First-principles data

According to r2SCAN molecular dynamics, one impact of a neutral 4 eV Xe atom on clean (111)-oriented platinum surface (incident axis tilted 45° from the surface normal, two top-layer Pt atoms 1.72 and 1.99 Å off axis, slab T = 0 K, depth from the top host atom (+ below, − above)) (remark: one trajectory, not a mean) has a depth of the incident particle at 1.3 fs of -4.32 Å, a depth of the incident particle at 27.2 fs of -3.86 Å, a depth of the incident particle at 53.7 fs of -3.40 Å, a depth of the incident particle at 80.2 fs of -2.93 Å, a depth of the incident particle at 107.3 fs of -2.49 Å and a depth of the incident particle at 136.7 fs of -2.15 Å.